1. HfTaAlC [P6₃mc, #186]: TPSS (remark: doubtful: it includes the strain energy of another functional's geometry) energy per atom referenced to the P-3m1-ordered phase with 0% unlike pairs -32.49 meV per atom
2. TiTaAlC [P-3m1, #164], P-3m1 site ordering, fraction of unlike pairs = 17%: GGA-PBE (remark: doubtful: it includes the strain energy of another functional's geometry) energy per atom referenced to the P-3m1-ordered phase with 0% unlike pairs -13.93 meV per atom
3. HfVAlC [P-6m2, #187], P3m1 site ordering, fraction of unlike pairs = 0%: optB88-vdW (remark: doubtful: it includes the strain energy of another functional's geometry) energy per atom referenced to the P-3m1-ordered phase with 0% unlike pairs 5.013 meV per atom